Calculated properties

With PBEsol ΔSCF on r²SCAN geometries, we obtain for Al on Zr's site next to C on O's site in monoclinic ZrO2 (P21/c) (charge +3, on the O site with 3 Zr at 2.05 to 2.16 Å, atom: Al with 4 O at 1.81 to 1.91 Å and 1 C at 1.94 Å, part of the defect) (remark: such values missed their lab check, which had only other elements) a core-level Al 2p binding-energy shift (relative to Al on Zr's site at charge -1) of -0.11 eV.
Calculations on a Zn atom (neighbours O at 1.92, 1.97 and 2.01 Å; H at 1.63 Å; nearest metal Zn at 2.93 Å; 1.63 Å from the defect) at an O vacancy holding one H (charge -1; as H on metal; the missing O was bonded to 4 Zn; nearest metals Zn at 1.9 Å, Zn at 2.0 Å, Zn at 2.1 Å, Zn at 2.2 Å and Zn at 3.4 Å) in amorphous gallium-zinc oxide (1:5 Ga:Zn) with LAK ΔSCF on r²SCAN geometries (remark: not checked against measurements; a learned potential made the glass; it may ionize in a larger cell; metals trap two of the electrons, and in HSE06 such forms are almost never as stable as charge +1; without the cell's charged background, about 0.2 eV higher per unit of positive charge) yield a core-level Zn 2p binding-energy shift (relative to its element's mean in the defect-free film) of -0.29 eV.
With r²SCAN+rVV10, we obtain for the reaction O-AlBr2* + H2O → O-AlBr(OH)* + HBr (co-reactant's ligand exchange; following O-H* + AlBr3 → O-AlBr2* + HBr; the grafted Al is bonded to one O and two OH of the surface) on α-Al₂O₃(0001), hydroxylated, 15.3 bridging OH groups/nm² (in-plane supercell area 1.37 nm²) (remark: the saddle may be that of another motion) a zero-point correction to the activation barrier (from the adsorbed state) of -0.11 eV and a zero-point correction to the transition-state energy (relative to the separated reactants) of -0.02 eV.
With r²SCAN, we obtain for a near-interfacial V_O defect (neighbor substitution: 2 Hf → 2 La) in the all-amorphous HfO₂/SiO₂ heterostructure (2.7 Å from interface 1 on the amorphous HfO₂ side) (remark: one site in one model; a metastable level in HSE06; the glass itself may hold the carrier; includes a wider rearrangement of the stack; involves a charge at which the stack's own anions bond to each other; the same calculation in HSE06 missed its lab check) a transition level above valence band of amorphous HfO2 (+2/+1) of 0.66 eV.
With r²SCAN, we obtain for Cr at the (20-21)[1-210] symmetric tilt grain boundary of hcp Ru (optimal segregation site, A = 0.72 nm² per solute atom) a shortest Cr-Ru distance from the solute of 2.67 Å, a Bader charge of the Cr solute of 0.87 e, a Hirshfeld magnetic moment of the Cr solute of 2.65 μB and a Voronoi volume of the Cr solute of 14.8 Å³.
Calculations on Li migration by the vacancy mechanism in RuSi (Pm-3m) (on Ru's site, paired with a vacancy of Ru) with r²SCAN yield a Bader charge of Li (at the transition state) of 0.84 e, a magnetic moment of Li (at the transition state) of 0 μB, a relaxation volume (at the transition state) of 3.3 Å³, a shortest Li-Si distance (at the transition state) of 2.52 Å and a shortest Li-Ru distance (at the transition state) of 2.82 Å.
Calculations on an O atom (neighbours Zn at 1.85 Å (which has 3 O), Zn at 1.93 Å (4 O), In at 2.04 Å (4 O); 2.91 Å from the defect) at an O vacancy (charge 0; the missing O was bonded to 1 In and 1 Ga; nearest metals In at 1.6 Å, Ga at 1.6 Å, In at 3.2 Å, Zn at 3.6 Å and Ga at 3.8 Å) in amorphous InGaZnO4 of low density (4.75 g/cm³) (1 eV broadening, energy scale calibrated to ZnO's measured peak) with LAK with a full core hole on r²SCAN geometries (remark: such values missed their lab check; a learned potential made the glass) yield an onset of the O K-edge absorption (where the cross-section reaches 0.25 Mb) of 531.76 eV, a centroid of the O K-edge absorption (over 528 to 548 eV) of 538.22 eV, a peak energy of the O K-edge absorption (1st of 3 peaks) of 533.8 eV, a peak energy of the O K-edge absorption (2nd of 3 peaks) of 537.4 eV and a peak energy of the O K-edge absorption (3rd of 3 peaks) of 543.4 eV.
With rev-vdW-DF2, we obtain for Zn_3 on Si(111):CH₃, one CH₃ per outermost Si atom (adsorbed without reacting with the surface) (remark: the same calculation in r2SCAN+rVV10 missed its lab check; may include a change of the surface itself) an energy of the heaped or upright form less the flat-lying form of 0.11 eV.